formula  space group  system  functional  remark  result
pyridine adsorbed on bare TiN(100)  -  coverage 0.86 per nm², intact  r2SCAN+rVV10  this method missed its lab check  adsorption energy (negative if bound) -1.34 eV
anatase TiO2 co-doped with 1 Dy and 1 Ta on Ti sites per 8 formula units  -  lowest arrangement found, stress-free, space group P1, the ideal anatase cell's axes a ≤ b  GGA-PBEsol  not checked against measurements  lattice constant a 3.783 Å; lattice constant b 3.842 Å; lattice constant c 10.102 Å; volume per formula unit 36.71 Å³; largest deviation of a cell angle from 90° 0.4 degrees
copper (Cu)  Fm-3m  in shear on (110) along [001], other stresses relaxed  r²SCAN  past the first instability in r2SCAN  shortest Cu-Cu distance (among the unstrained crystal's neighbours, at the highest stress) 2.38 Å; longest Cu-Cu distance (among the unstrained crystal's neighbours, at the highest stress) 2.86 Å
oxygen vacancy (V_O) in the vicinity of the SiO2/Si(111) interface  -  3.8 Å into the amorphous SiO2 from interface 2, at a site bonded to 2 Si  HSE  one site in one model; this method missed its lab check  effective correlation energy U (charge +1) -1.85 eV
pre-reaction complex of the gas-phase protolysis GaF3 + CH3OH → Ga(CH3O)F2 + HF  -  singlet  PW6B95-D3(BJ)//ωB97X-D3(BJ)  not checked against measurements  enthalpy at 298 K relative to the separated reactants -115.2 kJ/mol
In in place of one Rh atom 2.3 Å below the Al/Rh-terminated RhAl(110) surface  -  -  r2SCAN+rVV10 on rescaled rev-vdW-DF2 geometries  the same calculation in rev-vdW-DF2 missed its lab check on pure metals; metastable, as a structure with a displaced host atom lies over 1 eV lower  substitution energy (In taken from gaseous InH3 minus 3/2 H2, Rh returned to solid Rh) 1.07 eV; segregation energy (from the like site 4.3 Å deep, negative if this site is favored) -0.98 eV
Cl/Si(001)-(2×1) with rebonded SB-type steps  -  reaction SiH3(g) + Cl* → SiH3Cl(g) (abstraction by a radical) at a surface Si atom that is rebonded to a step, 4.73 nm² cell  RPBE//r2SCAN+rVV10  not checked against measurements; an electron probably moves on adsorption; the surface has already gained unpaired spins  adsorption energy before reaction (negative if bound) 0.04 eV
amorphous organosilicate dielectric (SiCOH) with a CH2 bridge fraction of 0.25 (model composition Si32C16O48H32)  -  reaction Si-C + H2O → Si-OH + H-C of one molecule with one Si-C bond, at one 1.87 Å bond picked for a low product, with the attacked Si bonded to 2 O and 2 C, and the leaving C to 2 H and 2 Si at angles of 107°, 111° and 116° to the bond, at the transition state  r2SCAN+rVV10  the glass is a bond-switching model  Bader charge of the attacked Si 3.07 e; Bader charge of the leaving C -1.27 e; Bader charge of the molecule's O -1.34 e; Bader charge of the transferred H 0.42 e
Al in place of one Si atom 5.0 Å below the Si/Ti-terminated TiSi(210) surface  -  axes b < c < a  rev-vdW-DF2  this method missed its lab check on pure metals  substitution energy (Al taken from solid Al, Si returned to solid Si) 0.93 eV
monolayer of MoS2  -  one impact of a neutral 25 eV H atom, incident along the normal, on a line that passes 1.44 Å from S at the top and 1.89 Å from S at the top, slab at 0 K  r2SCAN molecular dynamics  one trajectory, not a mean  closest approach of the projectile to any Mo atom 1.45 Å; closest approach of the projectile to any S atom 1.42 Å; greatest recoil energy of any of the slab's S atoms 0.01 eV; greatest recoil energy of any of the slab's Mo atoms 0.01 eV
tetragonal (P42/nmc) ZrO2 co-doped with 12.5 at.% Sc and 12.5 at.% Ta (cation basis)  -  stress-free, one quasi-random Zr24Sc4Ta4O64 cell  GGA-PBEsol  not checked against measurements  shortest edge of the pseudocubic cell 5.052 Å; middle edge of the pseudocubic cell 5.060 Å; longest edge of the pseudocubic cell 5.175 Å
CHOH* → CH* + OH* step on the Si-terminated ZrSi2(021) slab (bulk axes ordered c < a < b)  -  -  RPBE//rev-vdW-DF2  not checked against measurements  reaction energy (each species adsorbed separately) -2.01 eV
carbon (C)  Fd-3m  substitutional nickel, net spin 3 μB at charge -1 and 2 μB at charge -2  HISS  such barriers missed their lab check, and real ones can be far lower  Marcus capture barrier (electron capture at charge -1) 0.78 eV
scandium monosilicide (ScSi)  Cmcm  scandium interstitial, in an open site, not as a dumbbell, lowest such form found  PBEsol + dilute-defect thermodynamics  not checked against measurements  effective (Arrhenius) formation energy at 300 °C (stoichiometric crystal) 5.45 eV; effective (Arrhenius) formation energy at 300 °C (0.2 at.% excess Sc) 3.34 eV; effective (Arrhenius) formation energy at 300 °C (0.2 at.% excess Si) 6.76 eV
two-atom system of uncharged Ge and Pt in free space  -  lowest electronic state found, relative to the separate atoms  scalar-relativistic LDA  not checked against measurements; lacks spin-orbit coupling, which matters here  interaction energy (1 Å apart) 190.7 eV; interaction energy (1.1 Å apart) 117.9 eV; interaction energy (1.2 Å apart) 71.19 eV; interaction energy (1.3 Å apart) 41.65 eV; interaction energy (1.4 Å apart) 23.00 eV; interaction energy (1.5 Å apart) 11.19 eV
the Σ5 (210)[001] symmetric tilt grain boundary in β-Sn  -  -  GGA-PBEsol  the same calculation in r2SCAN missed its lab check; sensitive to the k-points  grain boundary energy 0.176 J/m²